Calculated properties

Calculations on Cd2AsCl (space group R-3m, #166) (under 6 GPa) with DFT (PBE) yield a volumetric change of -10.42 %.